First-principles data

| formula | case | method | remark | result |
|---|---|---|---|---|
| dimerized Si₀.₅Ge₀.₅(100)-(2×1) with all dimer atoms singly capped by hydrogen | etch step (*Ge)(*Si)SiH2 → the surface without it + SiH2(g) (SiH2 leaving; once the site has reacted with 1 H2), at the Si that starts bonded to H at 1.49, H at 1.49, Si at 2.35 and Ge at 2.39 Å, whose 2.39 Å bond breaks, whose 2.35 Å bond breaks, 1.22 nm² cell | HSE06-D3(BJ)//r2SCAN+rVV10 with a ωB97M-V cluster correction | r2SCAN+rVV10 missed its lab check on barriers; no saddle was found; one random arrangement of the alloy | reaction barrier height 4.80 eV |
| α-cristobalite SiO2(101) with 4.9 F per nm² | ligand transfer F* + Al(CH3)2(OCH3) → OCH3* + AlF(CH3)2, which hands OCH3 to a top Si atom (originally bonded to 3 O and 1 F), 1.63 nm² cell | ωB97M-V//r2SCAN+rVV10 with a CCSD(T) cluster correction | r2SCAN+rVV10 missed its lab check on barriers; no saddle was found | activation energy E_a, referenced to the adsorbed state 0.87 eV; overall energy barrier, desorption included (largest energy rise from any state to any later state) 0.87 eV |
| bare InP(110) | reaction NH3 → NH2* + H* (dissociative adsorption), 1.47 nm² cell | rev-vdW-DF2//r2SCAN+rVV10 | r2SCAN+rVV10 missed its lab check on barriers | E_a (relative to the adsorbed state) 1.84 eV; ΔE‡ measured from the infinitely separated reactants 0.73 eV; reverse barrier 0.20 eV |
| Ge(001) surface with a 2×1 surface unit cell and Cl termination | reaction P(SiH3)3(g) + Cl* → P(SiH3)2* + SiH3Cl(g) (exchange with a surface group; the two bonds swap partners) at a surface Ge atom, 2.56 nm² slab cell | rev-vdW-DF2//r2SCAN+rVV10 | not checked against measurements | E_a (relative to the adsorbed state) 0.67 eV; ΔE‡ measured from the infinitely separated reactants 0.32 eV; E_a,rev (from adsorbed products) 0.63 eV |
| β-Si₃N₄(0001) at surface densities of 6.0 F nm⁻² and 6.0 NH nm⁻² | etch step (*N)2SiF2 + H2O(g) → (*N)SiF2(OH) + *NH (H2O breaking the Si-N back bond; once the site has reacted with 1 HF; the site also has a dative bond to *NH2), periodic slab with a lateral area of 1.50 nm² | HSE06-D3(BJ)//r2SCAN+rVV10 with a ωB97M-V cluster correction | r2SCAN+rVV10 missed its lab check on barriers; a higher saddle may lie on the way; a lower path may exist | forward barrier from the adsorbed state 1.23 eV; transition-state energy minus the sum of the isolated reactant energies 0.85 eV |
| hydroxylated bixbyite In₂O₃(111) surface with a bridging OH density of 3.4 nm⁻² | reaction O-H* + InCl3 → O-InCl2* + HCl (first ligand exchange), 1.78 nm² slab cell | r2SCAN+rVV10 | this method missed its lab check on barriers; a barrierless path may exist; a higher saddle may lie on the way; the saddle may be that of another motion | E_a (relative to the adsorbed state) 1.76 eV; ΔE‡ measured from the infinitely separated reactants -1.06 eV; overall activation energy, largest rise from any state to a later one, with desorption included 2.26 eV |
| HfO₂(1̄11) (monoclinic, chlorinated surface, 9.2 Cl/nm²) | ligand transfer Cl* + H(Me2amd) → Me2amd* + HCl (Me2amd = N,N'-dimethylacetamidinate), which hands Me2amd to a top Hf atom (originally bonded to 4 O and 3 Cl), lateral cell area of 1.31 nm² | RPBE//r2SCAN+rVV10 | r2SCAN+rVV10 missed its lab check on barriers; a lower path may exist; a surface atom is also pulled from its site; includes the strain of a crowded layer; the saddle may be that of another motion | activation energy E_a, referenced to the adsorbed state 1.98 eV; relative energy of the transition state, with the separated reactants as zero 2.32 eV |
| Si(110) with a monolayer of H (one on each outermost Si atom) | etch step (*Si)(*SiH)2Si(OCH3) + H2O(g) → (*Si)(*SiH)Si(OCH3)(OH) + *SiH2 (H2O breaking the Si-Si chain bond), periodic slab with a lateral area of 1.25 nm² | HSE06-D3(BJ)//r2SCAN+rVV10 with a CCSD(T) cluster correction | r2SCAN+rVV10 missed its lab check on barriers | forward barrier from the adsorbed state 2.41 eV; transition-state energy minus the sum of the isolated reactant energies 2.23 eV; reverse barrier 1.90 eV; effective activation energy E_a,eff (greatest rise from any state to any later state) 2.41 eV |
| α-Al₂O₃(0001) after chlorination, with 5.1 terminal Cl/nm² and 5.1 bridging OH/nm² | reaction O-H* + SiCl4 → O-SiCl3* + HCl (first ligand exchange), periodic cell with a 1.37 nm² cross section | RPBE//r2SCAN+rVV10 | r2SCAN+rVV10 missed its lab check on barriers | forward barrier from the adsorbed state 4.15 eV; energy of the activated complex with the isolated reactants taken as zero 4.27 eV; activation barrier for the reverse reaction, starting from the adsorbed products 1.40 eV; overall activation energy (maximum energy increase from any state to any later state, including desorption) 4.27 eV |
| GaN(0001) with F:Ga(top) = 3:4 | ligand transfer F* + SiHCl(CH3)2 → Cl* + SiHF(CH3)2, which hands Cl to a top Ga atom (originally bonded to 3 N and 3 F), lateral cell area of 1.40 nm² | RPBE//r2SCAN+rVV10 | r2SCAN+rVV10 missed its lab check on barriers; a barrierless path may exist; a higher saddle may lie on the way; the polar slab has an unscreened field | activation energy E_a, referenced to the adsorbed state 0.90 eV; relative energy of the transition state, with the separated reactants as zero 0.70 eV; reverse activation barrier relative to the adsorbed products 1.10 eV |
| hydroxylated hexagonal La₂O₃(0001) (10.0 OH nm⁻²) | reaction O-H* + ZrCl4 → O-ZrCl3* + HCl (first ligand exchange), 1.20 nm² slab cell | r2SCAN+rVV10 | this method missed its lab check on barriers; a higher saddle may lie on the way | activation barrier from an intermediate 0.92 eV; ΔE‡ measured from the infinitely separated reactants -3.07 eV; activation energy of the reverse reaction starting from an intermediate 0.88 eV; overall activation energy, largest rise from any state to a later one, with desorption included 1.46 eV |
| hydroxylated anatase TiO₂(001), with 4.7 terminal OH per nm² | etch step *Ti + *OH + HCl(g) → *Ti-Cl + H2O(g) (HCl turning OH into H2O), lateral cell area of 1.28 nm² | HSE06-D3(BJ)//r2SCAN+rVV10 | not checked against measurements | activation energy E_a, referenced to the adsorbed state 0.53 eV; relative energy of the transition state, with the separated reactants as zero -0.01 eV; reverse activation barrier relative to the adsorbed products 0.38 eV |